Simulation summary

We ran MACE-MPA-0 (machine-learned potential) on Mn₂ZnTe₃ [#164] (uniaxial strain ε = -1.5% along [0001]) and found that its energy relative to the unstrained cell is 0.942 meV/atom and its uniaxial stress, positive in tension is -0.827 GPa.
When WMoS4 [P-6m2] (+1.5% biaxial strain in the (0001) plane) is calculated with GFN1-xTB (tight binding) (remark: doubtful: it relaxed to a cell whose proportions differ from the given one's by over 8%), the energy relative to the unstrained cell is 5.034 meV/atom and the mean in-plane stress, positive in tension is 3.036 GPa.
When InGa4AlN6 [Cm] (+2% uniaxial strain along [100]) is calculated with GFN1-xTB (tight binding), the energy relative to the unstrained cell is 2.017 meV/atom and the uniaxial stress, positive in tension is 2.411 GPa.
We ran MACE-MPA-0 (machine-learned potential) on Mo₂CoS₄ [#12] (-2.25% biaxial strain parallel to (010), zero out-of-plane strain) and found that its energy relative to the unstrained cell is 13.11 meV/atom and its mean in-plane stress, positive in tension is -6.498 GPa.
When ScCu2InO4 [C2/m] (+3% uniaxial strain along [001], other dimensions held) is calculated with SevenNet-l3i5 (machine-learned potential), the energy relative to the unstrained cell is 5.665 meV/atom and the uniaxial stress, positive in tension is 4.340 GPa.
We ran PBEsol on HfNbTi₂O₈ [#8] (biaxial ε∥ = +0.8%, (100) plane) and found that its energy relative to the unstrained cell is 1.285 meV/atom and its mean in-plane stress, positive in tension is 2.188 GPa.
When Ta₃Zr₂NbN₃ [#8] (+1.5% biaxial strain parallel to (001), zero out-of-plane strain) is calculated with PET-OMat-S (machine-learned potential), the energy relative to the unstrained cell is 9.836 meV/atom and the mean in-plane stress, positive in tension is 7.096 GPa.
We ran PBEsol on Si₃Ge₃N₈ [#146] (uniaxial strain ε = +4.5% along [0001]) and found that its energy relative to the unstrained cell is 25.18 meV/atom and its uniaxial stress, positive in tension is 17.17 GPa.